DFT results

At the rSCAN level, monoclinic InGaAlSb2As (#6) (remark: doubtful: it includes the strain energy of another functional's geometry) shows a mixing enthalpy with respect to Pm InGaAlAs3 and Pm InGaAlSb3 of 35.69 meV atom⁻¹.
At the GGA-PBEsol level, InGaAlSbAs2 (Pm) shows a mixing enthalpy with respect to Pm InGaAlAs3 and Pm InGaAlSb3 of 27.94 meV atom⁻¹.